DFT results

4H-silicon carbide, Be–N defect pair (Be_Si–N_C), 4H polytype, charge -1, on the Si site with 4 C at 1.89 to 1.90 Å and the C site with 4 Si at 1.88 to 1.90 Å, atom: Be with 3 C at 1.85 to 1.86 Å and 1 N at 2.09 Å, part of the defect
functional: r2SCAN ΔSCF
remark: such values missed their lab check, which had only other elements
core-level Be 1s binding-energy shift (relative to Be on Si's site at charge -2): 1.09 eV

h-boron nitride, Be–vacancy defect pair (Be_B–V_N), at the measured lattice, charge 0, atom: Be with 2 N at 1.56 Å, part of the defect
functional: r2SCAN ΔSCF
remark: such values missed their lab check, which had only other elements
core-level Be 1s binding-energy shift (relative to Be on B's site at charge -1): 2.80 eV

wurtzite GaN (P63mc), Be on Ga's site next to F on N's site, charge -1, atom: Be with 1 F at 1.63 Å and 3 N at 1.75 to 1.82 Å, part of the defect
functional: r2SCAN ΔSCF
remark: such values missed their lab check, which had only other elements
core-level Be 1s binding-energy shift (relative to Be on Ga's site at charge -1): 0.40 eV